Formula; Symmetry; Theory; Result; measured
AgHg₇As₁₆; P1, #1; r²SCAN+rVV10; total magnetic moment per atom 0.00 μ_B/atom; -
CrF3; R-3c; r²SCAN+U; ρ_calc 3.90 g cm⁻³; density = 3.8 g/cm³ (rhombohedral)
CaY3Ag4; P4/mmm; r2SCAN; volume 24.0 Å^3/atom; -
Ga₅As₃Te₃; Pmm2, #25; r2SCAN; "G 32 GPa; modulus of elasticity 78 GPa"; -
PdAsS; P213; a learned potential, on slabs that it relaxed and DFT didn't; "average surface energy of the equilibrium crystal shape from slabs relaxed with a machine-learned potential rather than DFT 0.762 J m-2; relative area of the predominant {hkl} family on the equilibrium crystal shape (ECS), from MLIP-optimized slabs without DFT reoptimization 96 %; equilibrium morphology flatness from MLFF-optimised slabs without DFT re-optimisation 1; elongation of the equilibrium crystal shape from slabs relaxed with a machine-learned potential rather than DFT 1; sphericity of the equilibrium crystal shape from slabs relaxed with a machine-learning potential rather than DFT 0.82"; -
Ti₃VAl₂N₂; P3m1, #156; r2SCAN; "largest site-resolved magnetic moment 0.71 μB; magnetization 0.00 T; magnitude of the spin polarisation P at the Fermi energy 0.00 %; energy of the lowest non-ferromagnetic order relative to the ferromagnetic state -13 meV per magnetic atom"; -
LaMgI₅; Cmcm, #63; r²SCAN+rVV10; volume 37.9 Å^3/atom; -
LaNi; Cmcm, #63; r2SCAN; formation enthalpy -0.26 eV/atom; formation enthalpy = -49.6 kJ/mol (298 K, high temperature calorimetry)